Simulation summary

Compound & Case & Theory & Total dipole moment [D] & Lowest harmonic wavenumber [cm-1] \\
\hline
gaseous NbBr5, the monomer of Nb2Br10 & from the crystal with space group P-1, 1 formula unit per primitive cell & rev-vdW-DF2 & 0.00 & 33 \\